Compound; Space group; System; Functional; WF [eV]
Nb3Ir; Pm-3n; (221) surface; r2SCAN; 3.9
monoclinic Ni7Ta2 (13-1); #12; no spin; r2SCAN; 4.4